DFT results

With rev-vdW-DF2, we obtain for solid C8H12Si (SMILES C=C[Si](C=C)(C=C)C=C) (molecular crystal of Pbca symmetry, primitive cell containing 8 formula units) a mean Si-C bond length of 1.873 Å, a shortest intermolecular C-H contact of 2.82 Å, a shortest intermolecular H-H contact of 2.33 Å and a shortest intermolecular Si-H contact of 3.39 Å.